r²SCAN+rVV10 predicts that the (110) surface plane of SnMg2GeP4 (#7) (remark: may be polar) has a surface energy of 0.89 J/m2.
r²SCAN predicts that Zn5SeS4 (#119) has a density of 4.40 g/cm³, an energy above competing phases of 6 meV/atom and a cohesive energy of 3.12 eV/atom.